Computed values

amorphous In-Ga-O with In:Ga = 1:1, O atom (bonded to 2 In and 1 Ga; 2.69 Å from the defect) at an O vacancy holding one H (charge -1; as H on metal; the missing O was bonded to 2 In and 1 Ga; nearest metals Ga at 1.9 Å, In at 2.3 Å, In at 2.5 Å, In at 3.6 Å and Ga at 3.7 Å)
functional: DFT (r2SCAN)
remark: such values missed their lab check; a learned potential made the glass; it may ionize in a larger cell; metals trap two of the electrons, and in HSE06 such forms are almost never as stable as charge +1
¹⁷O quadrupolar coupling constant C_Q: 6.06 MHz
asymmetry ηQ of the quadrupole coupling tensor: 0.34

elementary step Al(CH3)3* → Al(CH3)2* + CH3* over Al/Ni-terminated NiAl(110) at an iPr-dad precoverage of 1.2 per nm², 1.64 nm² cell, iPr-dad: 1,4-diisopropyl-1,4-diazabutadiene
functional: harmonic transition-state theory on RPBE//rev-vdW-DF2
log10(k_rev/s⁻¹) at 300 °C, per site at unit coverages: 10.2
log10 of the unblocked reaction probability per gas-surface encounter at 300 °C (no blocking by the layer): -11.8